DFT results

NF8B (space group No. 57) by r2SCAN+rVV10 => bulk modulus 20 GPa
thallium tungsten oxide (Tl6WO12) (space group No. 148) by r2SCAN+rVV10 => volume 13.5 Å³/atom
magnesium phosphide (Mg3P2) (space group No. 206), substitutional Ge on the P site (GeP) by r2SCAN+rVV10, against HSE06's band edges => defect's deepest level, from the nearer band edge 1.09 eV, Ge's donor level below the conduction-band bottom 1.65 eV, height of Ge's acceptor level above the valence-band top 1.14 eV
Sr4CdO5 (space group I4/m) by PBE0 => magnetic moment 0.00 μB/atom
aluminum silicide (Al4Si) (space group No. 87), Al self-interstitial (Al_i) by r2SCAN meta-GGA (remark: with one Si atom pushed out of its site) => voltage for one added Al atom -0.52 V, volume that one added Al atom takes up 33.5 Å³
Heusler Co2FeSn (space group Fm-3m), double counting: fixed, kelvin: 600 by r2SCAN+DMFT at 600 K with a fixed double counting, paramagnetic => paramagnet's gap by DMFT 0.0 eV, paramagnet's largest lasting local moment along one axis by DMFT 2.64 μB, largest instantaneous local moment along one axis by DMFT 2.82 μB
HgGe15Si16S48 (space group No. 1) by r2SCAN+D4 => volume 23.4 Å³/atom
intermetallic La5Ni2Al3 (space group No. 63) by r2SCAN meta-GGA => bulk modulus 52 GPa